First-principles data

Crystal & Space group & Case & Functional & Remark & Result \\
\hline
D023 Al3Zr & - & averaged over orientations, single crystal with fully diffuse surfaces, D023 structure & r²SCAN + SOC + a Boltzmann size-effect model & not checked against measurements; its bulk resistivity comes from a calculation that missed its lab check & film resistivity ρ at t = 5 nm, T = 295 K 30.4 μΩ-cm; film resistivity ρ at t = 10 nm, T = 295 K 21.3 μΩ-cm; film resistivity ρ at t = 20 nm, T = 295 K 16.2 μΩ-cm; film resistivity ρ at t = 50 nm, T = 295 K 13.0 μΩ-cm \\
hcp Ru & - & (11-20) top surface, current in that plane and perpendicular to [0001], single crystal with fully diffuse surfaces & r²SCAN + a Boltzmann size-effect model & - & film resistivity ρ at t = 5 nm, T = 295 K 13.3 μΩ-cm; film resistivity ρ at t = 10 nm, T = 295 K 10.0 μΩ-cm; film resistivity ρ at t = 20 nm, T = 295 K 8.39 μΩ-cm \\
Ti2PbC MAX phase & - & (11-20) top surface, current in that plane and perpendicular to [1-100], single crystal with fully diffuse surfaces & r²SCAN + a Boltzmann size-effect model & not checked against measurements; its bulk resistivity comes from a calculation that missed its lab check & film resistivity ρ at t = 5 nm, T = 295 K 89.2 μΩ-cm; film resistivity ρ at t = 10 nm, T = 295 K 73.7 μΩ-cm; film resistivity ρ at t = 20 nm, T = 295 K 65.2 μΩ-cm \\
Zr2Si & I4/mcm & (101) top surface, current in that plane and perpendicular to [11-1], single crystal with fully diffuse surfaces & r²SCAN + a Boltzmann size-effect model & not checked against measurements; its bulk resistivity comes from a calculation that missed its lab check & film resistivity ρ at t = 5 nm, T = 295 K 59.1 μΩ-cm; film resistivity ρ at t = 10 nm, T = 295 K 44.0 μΩ-cm; film resistivity ρ at t = 20 nm, T = 295 K 36.0 μΩ-cm \\